DFT results

- MgCd3Se4 (space group C2/m): HSE06 calculated direct band gap 0.892 eV
- AgBiS2 (silver bismuth sulfide) (space group P-4m2), fixed AgInS2 cell: r²SCAN calculated direct band gap 0.427 eV